| Compound | Symmetry | Method | Result |
|---|---|---|---|
| monoclinic Ba-Ag-Zn compound Ba3Ag3Zn | C2/m | DFT-r2SCAN | V/N 33.2 A^3/atom |
| EuCl3 | P21/m | r2SCAN+rVV10 | width of the fully spin-polarized energy window below the VBM 0.14 eV; fully spin-polarised energy range at the bottom of the conduction band 4.31 eV |
| tetragonal Pd-Sn-Bi compound Pd5SnBi | P4/mmm | DFT-r2SCAN | occupation n_4d per Pd atom 9.4; occupied Pd 4d band center relative to the Fermi level -3.02 eV; occupation n_5s per Sn atom 1.3; occupied Sn 5s band center relative to the Fermi level -8.35 eV; occupation n_5p per Sn atom 2.6; occupied Sn 5p band center relative to the Fermi level -3.63 eV |
| La3Se2S | I4/mmm | r2SCAN+rVV10 | nearest-neighbour La–S distance 2.91 Å; nearest-neighbour La–Se distance 3.01 Å |
| Mg3TiAu4 | Pmmm | DFT-r2SCAN | electronic density of states N(E_F) with SO coupling 0.39 per eV per atom |
| orthorhombic Y6GeS4 | Cmcm | DFT-r2SCAN | absorption cross section per unit volume of a small sphere in water from 400 to 700 nm 32 μm²/μm³; absorption cross section per unit volume of a small sphere in water from 700 to 1350 nm 7.9 μm²/μm³ |
| InAlO3 | Pnma | DFT-r2SCAN | rigidity modulus 118 GPa; Young's modulus of elasticity 301 GPa; Poisson's ratio ν 0.27; ρ 6.44 g/cm3; bulk modulus −V(∂P/∂V) 218 GPa; elastic anisotropy (universal index) 0.17 |
| monoclinic C2H8Cl2CoN4S2 | Cc | r2SCAN+rVV10 | E_hull 115 meV per atom; cohesive energy per atom 3.94 eV atom⁻¹; ρ 1.96 g/cm3 |